Simulation summary

According to r²SCAN, cubic AgIn₅S₈ has an n-type DOS effective mass of 0.13 m_e, an effective conduction band density of states (300 K) of 1.1e+18 per cm³, an energy offset of the second conduction band from the first of 1.22 eV, a hole effective mass mh* of 1.7 m_e, a hole density-of-states effective mass of 10 m_e and a Nv at 300 K of 8e+20 per cm³.
At the r²SCAN level, PuAl2 (space group Fd-3m) shows an imaginary dielectric function ε2 (interband only) at 3 eV of 18 and an imaginary dielectric function ε2 (interband only) at 5 eV of 8.9.
At the r²SCAN level, La2Pd5Al3 (space group Ibam) shows a formation energy from the elements of -0.86 eV/atom.
According to r²SCAN, MgMn₂Au₉ (space group P4/mmm, #123) has a largest local spin moment inside an integration sphere of 4.40 μ_B.
According to r²SCAN, Na₂Li₂PaS₄ (space group C2/m, #12) has a magnetic moment of 0.00 μB/atom.
At the r²SCAN level, Ba₃Rh₄Zn₄ (space group I4̄3m, #217) shows a distance between the nearest rhodium and zinc atoms of 2.52 Å and a distance between the nearest barium and zinc atoms of 3.24 Å.
According to r²SCAN, Hf₂Cr₃Al (space group R3̄m, #166) has an average Bader volume of Hf of 16.9 Å³, an average Bader volume of Cr of 17.0 Å³ and an average Bader volume of Al of 15.8 Å³.
At the r²SCAN+rVV10 level, Tl2AgHg2Br8 (space group C2/m) shows a volume-normalised absorption cross-section of a small spherical particle in water over 400–700 nm of 4.0 μm²/μm³ and a volume-normalised absorption cross-section of a small spherical particle in water over 700–1350 nm of 3.1 μm²/μm³.
At the r²SCAN level, HoNi₂P₂ (space group I4/mmm, #139) shows a distance between the nearest nickel and phosphorus atoms of 2.25 Å and a distance between the nearest holmium and phosphorus atoms of 2.95 Å.
At the r²SCAN level, TiV₂As₃ (space group Pmc2₁, #26) shows a calculated Eg of 0.00 eV.
According to r²SCAN, Zn7Al3 (space group C2/m) (remark: metallic, and in good metals electrons carry most of the heat) has a B/G ratio of 4.52, a longitudinal speed of sound of 4.37 km s⁻¹, a transverse wave speed cT of 1.81 km s⁻¹, an average acoustic velocity of 2.04 km s⁻¹, a Debye temperature θD of 247 K and a lower limit of lattice thermal conductivity of 0.73 W/(m K).
According to r²SCAN, YZrP₂ (space group P4/mmm, #123) has a mean imaginary dielectric constant ε₂ due to interband transitions at wavelengths of 800 to 2500 nm of 5.9.